Computed values

Q: What does GGA-PBEsol give for tetragonal ZnAuHfSc (P4mm, #99)?
A: The density is 11.07 g/cm³, the mean distance to the nearest neighbour is 2.858 Å, the lattice constant a is 3.343 Å, the lattice constant c is 6.516 Å and the mean distance from the Au site to its 8 nearest neighbours is 2.893 Å.

Task: estimate the LDA (VWN) result for rhombohedral Zn2HgBeS4 (R3m, #160).
Answer: computed smallest direct gap 0.822 eV

Task: estimate the HSE result for orthorhombic PtMo5 (Cmmm, #65).
Answer: density of states within about 0.2 eV of the Fermi level 0.684 states/eV per atom

Task: estimate the GGA-PBEsol result for SrVNiAs2 (I-4m2).
Answer: lowest optical phonon at the zone centre (negative if imaginary) 99.65 cm⁻¹

Task: estimate the r²SCAN+rVV10 result for trigonal WHf2S3Se3 (P3m1, #156).
Answer: shear modulus (Hill average) 29.16 GPa, Young's modulus (Hill average) 70.37 GPa, elastic constant C11 143.2 GPa, elastic constant C12 29.07 GPa, elastic constant C13 10.22 GPa and elastic constant C33 41.88 GPa

Task: estimate the r²SCAN-L result for Mg4Zn4S7Se (P3m1) (remark: doubtful: it includes the strain energy of another functional's geometry).
Answer: formation energy -1.23 eV per atom

Q: What does r²SCAN give for orthorhombic Cu4CdSrO6 (Pmm2, #25) (remark: without LO-TO splitting)?
A: The highest zone-center phonon is 608 cm⁻¹.

Task: estimate the r²SCAN result for orthorhombic Ru2CaC2 (Fddd, #70).
Answer: volume 13.4 Å³ per atom

Task: estimate the r²SCAN result for orthorhombic B2NP (Pmc2_1, #26) (under biaxial strain of -1.2% in the (100) plane).
Answer: longest distance from B to its first shell of neighbours 1.680 Å and strain normal to the (100) plane 0.317 %

Task: estimate the GGA-PBEsol result for orthorhombic NiTi3N (Cmcm, #63).
Answer: bulk modulus 194 GPa

Q: What does r²SCAN give for rhombohedral AlZnSbTe (R3m, #160)?
A: The formation energy is -0.40 eV per atom.

Task: estimate the DFT-LDA result for BaCu4As2 (Cmmm) (+2.4% biaxial strain in the (100) plane).
Answer: density of states within about 0.2 eV of the Fermi level 0.366 states/eV per atom

Q: What does r²SCAN give for RbMgAgTe2 (I-4m2) (-0.5% uniaxial strain along [001]) (remark: without LO-TO splitting)?
A: The highest zone-center phonon is 251 cm⁻¹.

Task: estimate the GGA-PBEsol result for YSc3Ag4 (P4/mmm).
Answer: formation energy -0.30 eV per atom

Q: What does PET-MAD-S 1.6 (machine-learned potential) give for rhombohedral Hf2CAs (R3m, #160) (remark: without LO-TO splitting)?
A: The highest zone-center phonon is 527 cm⁻¹.

Q: What does r²SCAN give for cubic BiMgAg (F-43m, #216) (P = 3 GPa)?
A: The volume is 23.7 Å³ per atom.